First-principles data

CsCl-type RhIn (Pm-3m), (2 1 0) slab
functional: r2SCAN+rVV10
work function: 4.45 eV